Simulation summary

## an isolated pair of neutral Fe and Kr atoms, lowest electronic state found, the interaction energy over the bare nuclei's repulsion
scalar-relativistic r2SCAN results
remark: not checked against measurements
interatomic screening function at 2 Å separation: 0.000267
interatomic screening function at 2.2 Å separation: 0.000131
interatomic screening function at 2.4 Å separation: 6.74e-05
interatomic screening function at 2.6 Å separation: 3.61e-05
interatomic screening function at 2.8 Å separation: 1.96e-05
interatomic screening function at 3 Å separation: 1.03e-05

## the gas-phase dissociative ionization e⁻ + SiMe3(StBu) → SiMe2(StBu)⁺ + CH3 + 2 e⁻
PBE0-D3(BJ)//ωB97X-D3(BJ) results
remark: not checked against measurements
reaction threshold energy from thermochemistry at 0 K: 9.52 eV